Computed values

1. NaCo4As12 (Im-3): r²SCAN theoretical energy gap 0.0 eV